Computed values

At the DFT (r2SCAN) level, AlWO4 (space group C2/m) shows a total magnetic moment per atom of 0.00 μB/atom.
According to DFT-PBE, inverse perovskite Ba3PbO has a total magnetic moment per atom of 0.00 μB/atom.
At the DFT-PBE level, Na2La2Fe2Cl3 (space group P-3m1) shows a total magnetic moment per atom of 0.22 μB/atom.
According to DFT (r2SCAN), monoclinic Cu2PdF6 (space group P2_1/c) has a total magnetic moment per atom of 0.00 μB/atom.
According to DFT (r2SCAN), Y2FeC2 (space group Pnma) has a total magnetic moment per atom of 0.12 μB/atom.
According to DFT-PBE, tetragonal CaBeGe (space group P4/nmm) has a total magnetic moment per atom of 0.00 μB/atom.
According to DFT (r2SCAN), orthorhombic RbAlH2 (space group Cmcm) has a total magnetic moment per atom of 0.00 μB/atom.
According to DFT-PBE, Sc2IrAuSb2 (space group I-42d) has a total magnetic moment per atom of 0.00 μB/atom.
According to r2SCAN+rVV10, trigonal KNaPbCl6 (space group P-31c) has a total magnetic moment per atom of 0.00 μB/atom.
According to DFT (r2SCAN), orthorhombic YMgFe2S4 (space group Ima2) has a total magnetic moment per atom of 0.00 μB/atom.
According to r2SCAN+rVV10, rock-salt ThN (space group Fm-3m) has a total magnetic moment per atom of 0.00 μB/atom.
According to DFT-PBE, BaPbZr2O6 (space group R3) has a total magnetic moment per atom of 0.00 μB/atom.
According to r2SCAN+rVV10, CaMo3N6 (space group P63/mcm) has a total magnetic moment per atom of 0.17 μB/atom.
At the DFT-PBE level, V2O5 (space group Pmmn) shows a total magnetic moment per atom of 0.00 μB/atom.
According to DFT-PBEsol, rhombohedral Li3Ti4C (space group R-3m) has a total magnetic moment per atom of 0.00 μB/atom.
According to DFT (r2SCAN), tetragonal Ag5(PO4)Se (space group P4/nmm) has a total magnetic moment per atom of 0.00 μB/atom.